Calculated properties

## HZO (Pc, No. 7), Ga–vacancy complex (Ga_{Hf}–V_{O}), polar orthorhombic phase, Hf and Zr in alternate (001) planes, charge -2, spin 1/2, on the O site with 2 Hf and 1 Zr at a mean 2.11 Å, about C1 symmetry, nucleus: Zr with 7 O at 2.05 to 2.30 Å, with the most spin
PBEsol on HSE06 geometries results
remark: not checked against measurements
quadrupolar coupling constant of ⁹¹Zr: 24.2 MHz